Computed values

* ordered Hf<sub>0.5</sub>Zr<sub>0.5</sub>O<sub>2</sub> (Pc), fluorine substitutional on oxygen (F<sub>O</sub>), O site, CN = 1 Hf + 2 Zr, ⟨d⟩ = 2.11 Å, M = 1 μB (q = 0) and 0 μB (q = -1): DD-r²SCAN (remark: a lower electronic state was found; the host also self-traps holes; such values missed their lab check) emission linewidth at 0 K for hole capture by the -1 charge state 0.49 eV
* the reaction HCOOH* + Cl* → HCOO* + HCl* on Ir(111) precovered with 7.8 Cl per nm², 1.03 nm² cell: rev-vdW-DF2 (remark: the search may have missed a lower arrangement of the layer) O-H separation at the saddle point for the dissociating bond 1.27 Å, hydrogen-chlorine distance in the activated complex (bond being formed) 1.51 Å, magnitude of the imaginary frequency at the transition state in the rigid-slab approximation 482 cm-1, Q<sub>ads</sub>^TS (Bader, net) -0.35 e, zero-point energy contribution to the forward activation barrier -0.11 eV
* hydroxylated α-Al<sub>2</sub>O<sub>3</sub>(0001) slab bearing 15.3 bridging OH per square nanometer of surface, band of the symmetric C-H stretch of CH3 bonded to Al (5 modes per cell) at the reacting site after the step O-SiMe3* + Al2Me6 → O-Al2Me5* + SiMe4 (earlier: SiMe3(NMe2) binds at O-H and loses NMe2 as HNMe2), cell area 1.4 nm²: r²SCAN+rVV10 (remark: the product may have lower forms) bond length averaged over the stretching bonds 1.098 Å, Cartesian interatomic force constant along the bond 29.2 eV/Å²
* Co<sub>50</sub>W<sub>50</sub> in the amorphous state, liquid-quenched, aligned initial moments, atoms fixed, σ = σ↑ + σ↓: LDA + Kubo-Greenwood on PBEsol geometries (remark: the same calculation in PBEsol missed its lab check on glasses; spin mixing could raise it; a learned potential made the glass) electrical resistivity in the T → 0 limit 121 μΩ cm
* amorphous indium zinc oxide with an atomic In:Zn ratio of 1:2, Zn atom (bonded to 4 O; 3.76 Å from the defect) at an O vacancy with one H 2.9 Å away (charge -1; as H on metal; the missing O was bonded to 4 Zn; the metals nearest to the vacant site are Zn at 1.5 Å, Zn at 1.6 Å, Zn at 1.8 Å, Zn at 2.3 Å and Zn at 3.2 Å): r²SCAN (remark: such values missed their lab check; a learned potential made the glass; it may ionize in a larger cell; metals trap two of the electrons, and in HSE06 such forms are almost never as stable as charge +1) ⁶⁷Zn quadrupolar coupling constant C_Q 13.2 MHz, quadrupolar asymmetry 0.48
* amorphous indium gallium oxide with an atomic In:Ga ratio of 1:5, O atom (bonded to 1 In and 2 Ga; 2.69 Å from the defect) at an O vacancy holding one H (charge -1; as H on metal; the missing O was bonded to 1 In and 2 Ga; nearest metals Ga at 1.6 Å, Ga at 2.0 Å, In at 2.2 Å, Ga at 3.3 Å and Ga at 3.3 Å): HSE06 on r²SCAN geometries (remark: such values missed their lab check; a learned potential made the glass; metals trap two of the electrons, and in HSE06 such forms are almost never as stable as charge +1) ¹⁷O quadrupolar coupling constant C_Q 4.08 MHz
* amorphous In-Ga oxide (In:Ga = 1:2), O atom (of a hydroxyl; neighbours Ga at 1.86 Å (which has 4 O), Ga at 1.90 Å (4 O); H at 0.999 Å; 1.0 Å from the defect) at interstitial H (charge -1; as a hydroxyl; nearest metals Ga at 2.4 Å, Ga at 2.5 Å, Ga at 2.5 Å, In at 2.9 Å and Ga at 3.2 Å): r²SCAN ΔSCF (remark: a learned potential made the glass; metals trap two of the electrons, and in HSE06 such forms are almost never as stable as charge +1; without the cell's charged background, about 0.2 eV higher per unit of positive charge) E<sub>B</sub>(O 1s) − ⟨E<sub>B</sub>(O 1s, defect-free film)⟩ 0.75 eV
* pristine p(2×2)-reconstructed Ge(100) with buckled dimers, C atom (bonded to H, 2 C and Ru; one of 9 alike) of intact adsorbed RuCp2, at a coverage of 0.78/nm²: HSE06 ΔSCF on r²SCAN+rVV10 geometries (remark: not checked against measurements; partly dissociated, with a bond stretched by over 18%) core-level C 1s binding-energy shift (relative to C bonded to H, 2 C and Ru in gaseous RuCp2) -0.40 eV
* amorphous oxide with a metal composition of In:Ga:Zn = 1:3:2, Zn atom (bonded to 4 O; 2.63 Å from the defect) at an O vacancy holding two H (charge 0; as two H on metals; the missing O was bonded to 1 Ga and 3 Zn; nearest metals Zn at 1.7 Å, Zn at 2.0 Å, Ga at 2.3 Å, Zn at 2.9 Å and Ga at 3.2 Å): HSE06 on r²SCAN geometries (remark: such values missed their lab check; a learned potential made the glass) ⁶⁷Zn quadrupolar coupling constant C_Q 23.9 MHz
* aqueous [SbOF3(OH)2]²⁻, octahedral, singlet: B3LYP-D4/C-PCM with no outer waters bond length r(O-H) at the H bearing the most positive charge 0.971 Å, ZPE correction 89.6 kJ mol⁻¹, CN(Sb) 6
* AlI<sub>3</sub>* on I-precovered Al-terminated γ-TiAl(110) (6.6 I per nm²), surface cell area 1.37 nm²: rev-vdW-DF2 (remark: the surface itself rearranges; the layer rearranges into a higher form than its reference, and a lower one may exist; an adsorbed state may be short-lived; may include a further rebuilding of the surface) minimum Al-Al bond length between adsorbate and surface 2.67 Å, minimum adsorbate–surface Al–Ti distance 2.78 Å, minimum adsorbate–surface I–Al distance 2.71 Å, length of the longest Al-I bond within the adsorbed species 2.71 Å
* Ge diffusion along the coincidence interface of Ir(111) with Ti-terminated TiN(111), matched at 16:13 surface cells, rotated by 13.9°, TiN strained by 0.8% and 0.8%: r²SCAN (remark: this method missed its lab check; an idealized interface) energy of substitutional Ge above the most favourable Ge configuration there 0.00 eV
* the aqueous equilibrium [TiO(C4H6O6)(H2O)4]²⁺ ⇌ [Ti(C4H5O6)(OH)2(H2O)2]⁺ + H2O + H⁺, ligand, in any protonation state: L-tartrate: ωB97M-V/C-PCM//B3LYP-D4 with no outer waters and a literature proton hydration energy (remark: the same calculation in ωB97M-V/SMD missed its lab check) negative base-10 logarithm of the acid dissociation constant at 25 °C -13.4
* bixbyite indium sesquioxide (Ia-3), nitrogen substitutional on oxygen paired with a zinc substitutional on indium (N<sub>O</sub>–Zn<sub>In</sub>), charge +4, C1 symmetry, local vibrational mode: the 3rd highest of 4 found about its light atoms: r²SCAN (remark: its lab check passed, but had no case like this; the defect has a further local mode, which wasn't calculated) harmonic wavenumber shift Δν for ¹⁵N-for-¹⁴N substitution at the defect's nitrogen atom -6.3 cm-1
* short-circuited TiN(111)/Pca2_1-Hf<sub>0.5</sub>Zr<sub>0.5</sub>O<sub>2</sub>(001)/TiN(111) heterostructure with each electrode terminated by its Ti plane, 8 cation planes thick, ordered alloy, rock-salt TiN strained to fit the film, abrupt single-domain model, polarization counted from cubic fluorite, with La in place of all the outermost cations and 1/2 O removed for each outermost cation at its top interface, polarized toward the top interface, planes counted from the interface that the polarization points away from: r²SCAN+rVV10 (remark: not checked against measurements) plane-resolved DOS at E = E<sub>F</sub> in cation plane no. 1 0.22 per eV per cation, plane-resolved DOS at E = E<sub>F</sub> in cation plane no. 2 0.011 per eV per cation, plane-resolved DOS at E = E<sub>F</sub> in cation plane no. 3 0.0015 per eV per cation, plane-resolved DOS at E = E<sub>F</sub> in cation plane no. 4 0.00015 per eV per cation, plane-resolved DOS at E = E<sub>F</sub> in cation plane no. 5 0.00019 per eV per cation, plane-resolved DOS at E = E<sub>F</sub> in cation plane no. 6 0.0018 per eV per cation
* hexagonal boron nitride, antisite boron on the nitrogen sublattice paired with a magnesium substitutional on boron (B<sub>N</sub>–Mg<sub>B</sub>), at the measured lattice, charge +2, spin 1/2, about Cs symmetry, nucleus: B with 3 N at 1.44 to 1.47 Å, 2.66 Å from the atom with the most spin, mean of 2 alike: DD-PBE0 on HSE06 geometries isotropic component of the boron-11 hyperfine interaction 5.49 MHz, dipolar hyperfine coupling T of ¹¹B (A∥ = a<sub>iso</sub> + 2T) 0.93 MHz, ¹¹B nuclear quadrupole coupling eQV_zz/h 3.76 MHz, Voronoi spin population of the atom 0.004 electrons
* Sc-O bond-breaking step in wet etching of Sc<sub>2</sub>O<sub>3</sub> (modeled by the Sc(OH)F(H<sub>2</sub>O)-OSc(OH)<sub>2</sub>(H<sub>2</sub>O) cluster) by liquid water, hydrolysis in pure H₂O, 3 explicit waters in addition to the reactants: ωB97M-V/SMD//B3LYP-D4 (remark: this method missed its lab check; includes the metal's uptake of water; the metal may hold too few waters; forms with a further bridge, which can be much lower, were left out) electronic energy of the entrance-channel complex relative to the separated-reactant asymptote -145.1 kJ mol⁻¹, TS electronic energy relative to free reactants (Sc-O bond breaking) -104.0 kJ mol⁻¹
* Sr/Nb co-substituted Pca2₁ ZrO<sub>2</sub> (Sr on 3.12% of cation sites, Nb on 6.25% of cation sites), no applied stress, random alloy modelled by one Zr<sub>29</sub>Nb<sub>2</sub>SrO<sub>64</sub> SQS, single-domain, axis convention: 1 the longest axis, 3 parallel to P on the fluorite-referenced branch: LDA (remark: not checked against measurements) piezoelectric charge constant d33 -3.6 pm/V, piezoelectric charge constant d31 -1.2 pm/V, piezoelectric charge constant d32 -2.8 pm/V, piezoelectric charge constant d15 -1.8 pm/V, piezoelectric charge constant d24 10.1 pm/V, piezoelectric strain coefficient d33,f of a laterally clamped film, along c -5.08 pm/V
* Sb at the Σ13 (431)[-111] symmetric tilt grain boundary in bcc Mo, one solute atom per 1.01 nm²: RPBE (remark: only its sign in r2SCAN was checked against measurements) Δ(2γ_int) per solute atom in the Rice-Wang model, solute in the as-cleaved position (negative = embrittling) -1.82 eV
* Ru<sub>2</sub>Al<sub>3</sub> (I4/mmm), iron diffusion by exchange with a vacancy, Al-site substitutional–vacancy pair, vacancy also on the Al site: RPBE on r²SCAN geometries (remark: the same calculation in r2SCAN missed its lab check; an upper bound) activation energy for diffusion with a frozen-in vacancy concentration 0.66 eV
* amorphous gallium zinc oxide with an atomic Ga:Zn ratio of 1:2, Ga atom (bonded to 4 O; 3.23 Å from the defect) at interstitial H (charge -1; as a hydroxyl; nearest metals Zn at 2.4 Å, Zn at 2.5 Å, Zn at 2.6 Å, Zn at 2.6 Å and Ga at 3.2 Å): r²SCAN (remark: not checked against measurements; a learned potential made the glass; metals trap two of the electrons, and in HSE06 such forms are almost never as stable as charge +1; includes a lasting rearrangement of the glass; without the cell's charged background, about 0.2 eV higher per unit of positive charge; with the core hole its sign may differ) initial-state Ga 1s core-level binding energy shift relative to the Ga average in the defect-free film -0.24 eV, Ga 1s binding energy shift in the initial-state approximation, relative to the same atom without the defect 0.21 eV
* m-ZrO<sub>2</sub>(001) with 7.5 bridging OH nm⁻², after Br substitution of 7.5 OH nm⁻², reaction OH(surface) + HBr(g) → Br(surface) + H2O(g), 1.07 nm² surface cell: RPA@PBEsol//r²SCAN+rVV10 (remark: not checked against measurements) mean ΔE<sub>rxn</sub> from zero up to this coverage 0.08 eV
* the reaction Ni(CH2CHCH2)(Cp)* → Ni(cyclo[CCHCHCHCH])(CH2CHCH2)* + H* on Ni/Si-terminated NiSi(111) precovered with 3.5 CH3 per nm², 1.16 nm² cell: optB88-vdW//rev-vdW-DF2 (remark: the same calculation in rev-vdW-DF2 missed its lab check on clean surfaces' barriers; the barrier may be far too high, as the path may not begin at the reactant's lowest pose; the layer rearranges into a higher form than its reference, and a lower one may exist; it binds differently on the clean surface) transition-state destabilisation relative to the clean surface, both energies referenced to the gas (positive = less stable) 0.81 eV
* α-quartz SiO2 (P3221), S on O's site next to Zr on Si's site, charge +3, spin 1/2, about C1 symmetry, nucleus: O with 1 S at 1.58 Å and 1 Si at 1.74 Å, 1.58 Å from the atom with the most spin: HSE a<sub>iso</sub>(¹⁷O) -20.8 MHz, A<sub>dip</sub>(¹⁷O) (A∥ = A<sub>iso</sub> + 2A_dip) -30.8 MHz, ¹⁷O quadrupolar coupling constant C<sub>Q</sub> -9.68 MHz, η<sub>EFG</sub> 0.20, Voronoi spin population of the atom 0.168 electrons, PAW-sphere s spin population of the atom 0.004 electrons